ordered Ta0.25Nb0.75(110) slab in Fm-3m, No. 225, 4.7 Å thick film | DFT (PBE) | specific surface energy: 2.17 J/m2
K (potassium metal) in Im-3m, No. 229, (001) slab, 13.0 Å thick film | WC (remark: doubtful: it includes the strain energy of another functional's geometry) | specific surface energy: 0.12 J/m2 [experiment: K (Im-3m): mean surface energy = 0.12 J/m²]
C4 Hf2 Nb1 Ta1(110) slab in P4/mmm, No. 123, 9.1 Å thick film | PET-MAD-S 1.6 (machine-learned potential) | specific surface energy: 1.63 J/m2
Pb4SiGe in P4/mmm, (101) surface, 8.3 Å film | PW91 (remark: doubtful: it includes the strain energy of another functional's geometry) | specific surface energy: 0.35 J/m2
SnS2 in Fd-3m, (001) surface, 10.5 Å film | SevenNet-0 (machine-learned potential) | specific surface energy: 0.26 J/m2
CuInTe2 (copper indium ditelluride) in C2/m, No. 12, (010) slab, 6.2 Å thick film | DFT (PBE) | specific surface energy: 0.33 J/m2
Co1 Cu1 Ni1(010) slab in Imm2, No. 44, 7.0 Å thick film | PET-OMat-S (machine-learned potential) | specific surface energy: 2.17 J/m2
pilsenite (Bi4Te3), (11-20) slab, 4.4 Å thick film | DFT (PBE) | specific surface energy: 0.25 J/m2
Pt1 Se1 Te1(11-20) slab in P3m1, No. 156, 5.9 Å thick film | DFT (PBE) (remark: doubtful: it includes the strain energy of another functional's geometry) | specific surface energy: 0.68 J/m2
C1 N2 Ta3(010) slab in Ama2, No. 40, 4.5 Å thick film | DFT (PBE) | specific surface energy: 3.39 J/m2
Cu1 Si2 Zr1(100) slab in P4/nmm, No. 129, 7.4 Å thick film | DFT (PBE) (remark: doubtful: it includes the strain energy of another functional's geometry) | specific surface energy: 1.90 J/m2
C1 N2 Nb1 Zr2(010) slab in Imm2, No. 44, 9.1 Å thick film | r2SCAN+rVV10 (remark: doubtful: it includes the strain energy of another functional's geometry) | specific surface energy: 1.83 J/m2
NiSi2 in Fm-3m, (110) surface, 15.2 Å film | DFT (PBE) (remark: doubtful: it includes the strain energy of another functional's geometry) | specific surface energy: 1.02 J/m2
O4 Ti1 V1(010) slab in Cmmm, No. 65, 9.7 Å thick film | r2SCAN meta-GGA (remark: doubtful: it includes the strain energy of another functional's geometry) | specific surface energy: 0.52 J/m2
rutile iridium dioxide(100) slab, 6.7 Å thick film | SevenNet-0 (machine-learned potential) | specific surface energy: 1.12 J/m2
Ni3 Sb1(100) slab in Pmmn, No. 59, 4.3 Å thick film | DFT (PBE) | specific surface energy: 1.13 J/m2
As1 Ga3 P1 Sb1(11-20) slab in P3m1, No. 156, 8.1 Å thick film | SevenNet-l3i5 (machine-learned potential) | specific surface energy: 0.48 J/m2
cubic cadmium(II) selenide(110) slab in F-43m, No. 216, 11.0 Å thick film | revPBE (remark: doubtful: it includes the strain energy of another functional's geometry) | specific surface energy: 0.20 J/m2
Al2 Ni1 Ti1(100) slab in I4/mmm, No. 139, 6.5 Å thick film | MACE-MPA-0 (machine-learned potential) | specific surface energy: 1.35 J/m2
NiO in Fm-3m, (110) surface, 8.7 Å film | DFT (PBEsol) (remark: not the ground state; doubtful) | specific surface energy: 1.15 J/m2
orthorhombic platinum monosilicide(010) slab, 7.2 Å thick film | RPBE (remark: doubtful: it includes the strain energy of another functional's geometry) | specific surface energy: 1.38 J/m2
Ge4 Pt1(101) slab in P4/nbm, No. 125, 7.6 Å thick film | DFT (PBE) (remark: doubtful: it includes the strain energy of another functional's geometry) | specific surface energy: 0.47 J/m2
ordered PbS0.75Se0.25(10-10) slab in R-3m, No. 166, 6.2 Å thick film | revPBE (remark: doubtful: it includes the strain energy of another functional's geometry) | specific surface energy: 0.36 J/m2
LaCo2B2 in I4/mmm, (100) surface, 5.3 Å film | vdW-DF2 (remark: doubtful: it includes the strain energy of another functional's geometry) | specific surface energy: 1.95 J/m2
Si4 V1 W1(010) slab in Cmmm, No. 65, 15.6 Å thick film | DFT (PBE) (remark: doubtful: it includes the strain energy of another functional's geometry) | specific surface energy: 2.35 J/m2
Hf1 O4 V1(100) slab in Cmmm, No. 65, 13.1 Å thick film | DFT (PBEsol) | specific surface energy: 0.64 J/m2
C3 Ta2 Zr1(010) slab in Immm, No. 71, 6.8 Å thick film | SevenNet-0 (machine-learned potential) | specific surface energy: 1.69 J/m2
C2 Mo1 Si1(11-20) slab in P3m1, No. 156, 9.3 Å thick film | DFT (PBEsol) | specific surface energy: 2.17 J/m2
monoclinic wolframite scandium orthoniobate(001) slab, 5.1 Å thick film | SevenNet-0+D3(BJ) (machine-learned potential) | specific surface energy: 1.29 J/m2
O4 Ta1 V1(100) slab in I-4m2, No. 119, 3.9 Å thick film | r2SCAN+rVV10 (remark: doubtful: it includes the strain energy of another functional's geometry) | specific surface energy: 0.99 J/m2
L11 PtCu(10-10) slab, 6.3 Å thick film | PW91 (remark: doubtful: it includes the strain energy of another functional's geometry) | specific surface energy: 1.73 J/m2
D0a NbNi3(100) slab, 8.4 Å thick film | DFT (PBEsol) | specific surface energy: 2.48 J/m2